Simulation summary

[PBEsol + Boltzmann transport with a constant mean free path] tetragonal Pd2SrGe2 [I4/mmm], r2SCAN structure (remark: not checked against measurements): transverse orbital magnetoresistance Δρ/ρ at Bλ = 100 T nm (averaged over three axes) = 1.4 %, transverse orbital magnetoresistance Δρ/ρ at Bλ = 1000 T nm (averaged over three axes) = 36 %, orbital magnetoresistance with field parallel to current (average of three axes, B times mean free path = 100 T nm) = 0.79 %, orbital magnetoresistance with field parallel to current (average of three axes, B times mean free path = 1000 T nm) = 17 %
[PBEsol on HSE06 geometries] β-SiC, C interstitial, 3C polytype, charge 0, spin 1, about D2d symmetry, nucleus: C with 1 C at 1.37 Å and 2 Si at 1.78 Å, part of the defect and with the most spin, mean of 2 alike (remark: not a gapped ground state in this method): A_iso(¹³C) = 12.4 MHz, axial component b of the carbon-13 hyperfine tensor (A∥ = a + 2b) = 20.9 MHz, spin density integrated over the atom's Voronoi cell = 0.543 electrons
[ωB97M-V/SMD//B3LYP-D4 with 12 explicit outer waters] formation of [Ta(C2H2O3)(OH)3(H2O)] from [TaO(OH)3(H2O)2] and C2H4O3 in aqueous solution with release of 2 H2O, ligand, in any protonation state: glycolate (remark: not checked against measurements, and ωB97M-V/SMD's mean absolute error on binding constants is 1.8 log units): log_10 K (25 °C) = 6.2, standard molar Gibbs energy of reaction at 25 °C = -35.5 kJ mol⁻¹
[r2SCAN with semicore states] low-density amorphous InGaZnO4 (4.75 g/cm³), O atom (bonded to 1 In, 1 Ga and 1 Zn at 1.78 to 2.14 Å), defect-free, quenched sample 5 (remark: such values missed their lab check; a learned potential made the glass; the sign means little, as η is near 1): ¹⁷O C_Q = 3.76 MHz
[r2SCAN+rVV10] P42/nmc-phase Hf0.5Zr0.5O2 whose cation sites are 6.25% Ga and whose O sites are 1.56% vacant, the vacancies compensating the dopant, clamped to the polar phase's (111) plane at +3% biaxial strain, in its own lowest orientation, one quasi-random Hf15Zr15Ga2O63 cell (remark: not checked against measurements; the tetragonal cell is distorted, and is tetragonal only on average): shortest axis of the pseudocubic unit cell = 5.095 Å, median of the three pseudocubic lattice parameters = 5.108 Å, longest edge of the pseudocubic cell = 5.247 Å
[HSE06 ΔSCF on r2SCAN+rVV10 geometries] bare MgO(100), surface O atom (bonded to 4 Mg, and to B of the adsorbate; 0.5 Å above the adsorbate-free surface's top heavy atom) beside intact adsorbed BCl3, coverage 0.71 per nm² (remark: its lab check passed, but had no case like this; a bond of the surface opens): O 1s core-level binding energy (CLBE, from the surface's pre-adsorption vacuum level, aligned to one measured peak) = 535.75 eV, ΔBE(O 1s) vs. the substrate peak = 2.06 eV
[a mean-field microkinetic model on r2SCAN+rVV10//rev-vdW-DF2 (worse than guessing on published processes)] thermal ALD of Ir on Ir(111) using Ir(acac)(CO)2 and O2, doses: 10 Pa for 2 s then 100 Pa for 10 s, with 5 s purges, acac: acetylacetonate (remark: this model missed its lab check; the model has no sink for the precursor's carbon, so any that stays limits growth; no sign that the precursor is stable): high-temperature end of the ALD window for a scan from 50 to 400 °C = 350 °C
[LAK with a full core hole on r2SCAN geometries] non-crystalline In–Ga–Zn oxide with [In]:[Ga]:[Zn] = 4:1:1, O atom (neighbours Zn at 1.92 Å (which has 5 O), In at 2.00 Å (5 O), In at 2.06 Å (6 O)), defect-free, quenched sample 2, 1 eV broadening, energy scale calibrated to ZnO's measured peak (remark: not checked against measurements; a learned potential made the glass): maximum cross-section σ_max of the 1st of 2 O K-edge absorption peaks = 0.83 Mb, cross section at the 2nd of 2 maxima in the O K-edge NEXAFS = 0.54 Mb
[transition-state theory on optB88-vdW//r2SCAN+rVV10 (no better than guessing on published processes)] TiN(100) (bare) versus OH-terminated a-SiO2 at 4.1 per nm², initial uptake of tricarbonyl(1,3-cyclohexadiene)ruthenium after the inhibitor pyridine (100 Pa; a layer with a one-molecule gap in each cell wherever it stays), precursor at 10 Pa (remark: r2SCAN+rVV10 missed its lab check on sticking probabilities; first steps on ideal surfaces, not a film's selectivity; one patch of a glass that a learned potential made; the limits are for a further step that takes 1 s or no time; the slab has a lower form; this approach missed its lab check on selectivity; uptake on SiO2 may be too low; uptake on TiN(100) may be too low): lower bound on log₁₀(r_TiN(100)/r_SiO2) at 150 °C = -18.2, lower bound on log₁₀(r_TiN(100)/r_SiO2) at 250 °C = -17.3, lower bound on log₁₀(r_TiN(100)/r_SiO2) at 350 °C = -16.7, upper limit of the base-10 logarithm of the uptake rate on TiN(100) relative to SiO2 at 150 °C = -7.8, upper limit of the base-10 logarithm of the uptake rate on TiN(100) relative to SiO2 at 250 °C = -4.9, upper limit of the base-10 logarithm of the uptake rate on TiN(100) relative to SiO2 at 350 °C = -4.5
[r²SCAN] non-crystalline In–Ga–Zn oxide with [In]:[Ga]:[Zn] = 1:1:4, Zn atom (neighbours O at 1.94, 1.99 and 2.09 Å; H at 1.80 and 1.95 Å; nearest metal Zn at 2.96 Å; 1.8 Å from the defect) at an O vacancy holding two H (charge +1; as two H on metals; the missing O was bonded to 2 In and 2 Zn; nearest metals Zn at 2.0 Å, In at 2.0 Å, Zn at 2.2 Å, In at 2.9 Å and Ga at 3.0 Å) (remark: a learned potential made the glass; the structure isn't a minimum in HSE06; this form is never the stable one in HSE06): integrated s spin density within the atom's PAW sphere = -0.007 electrons, p-orbital spin population in the atom's PAW sphere = -0.002 electrons, d contribution to the atomic spin moment inside the PAW sphere = 0.053 electrons
[B2GP-PLYP-D3(BJ)//ωB97X-D3(BJ)] the gas-phase dissociation Zn(OH)(iPr-amd) → Zn(iPr-amd) + OH, iPr-amd: N,N'-diisopropylacetamidinato (remark: not checked against measurements): 0 K bond dissociation energy = 4.28 eV
[r²SCAN] hexagonal Ru [P63/mmc], in uniaxial strain normal to (11-20), lateral lattice held: small-strain longitudinal modulus = 603 GPa
[transition-state theory on ωB97M-V//PBE0-D3(BJ)] gas-phase reaction Ta(NtBu)(NMe2)3 + NH3 → Ta(NtBu)(NH2)(NMe2)2 + HNMe2 (remark: not checked against measurements; the barrier from the reactants' complex may be much higher): log10 of the pseudo-first-order rate coefficient (s⁻¹) at 200 °C under 100 Pa of the co-reactant = -1.5, log10 of the pseudo-first-order rate coefficient (s⁻¹) at 300 °C under 100 Pa of the co-reactant = -0.8, log10 of the pseudo-first-order rate coefficient (s⁻¹) at 400 °C under 100 Pa of the co-reactant = -0.3
[r2SCAN+rVV10] individual copper atom adsorbed on the (111) surface of rhodium under an equibiaxial compressive strain of 3% (remark: this method missed its lab check on metal adatoms; the slab's magnetism may be an artefact): adatom adsorption energy, E_ads = E(slab+atom) − E(slab) − E(atom) = -3.417 eV
[transition-state theory on HSE06-D3(BJ)//r2SCAN+rVV10] Cu2O(100) with 5.6 bridging OH per nm² (a model of copper's native oxide), bis(ethylcyclopentadienyl)ruthenium adsorbed on a full inhibitor layer of butanethiol (bound by BuSH + OH* → C4H9S* + H2O; 5.6 per nm²), 1.43 nm² cell, gas at 10 Pa (remark: not checked against measurements; crowded by its periodic images; with estimated vibrations): log10 θeq of the intact molecule at 250 °C, neglecting reactions = -10.0
[RPBE on r2SCAN+rVV10 geometries] one Pd atom on free-standing pristine graphene, at 2% biaxial tension (remark: the same calculation in r2SCAN+rVV10 missed its lab check): maximum binding energy over all sites, relative to the free atom (positive = bound) = 0.76 eV, energy at the penetration transition state, referenced to the free atom = 9.38 eV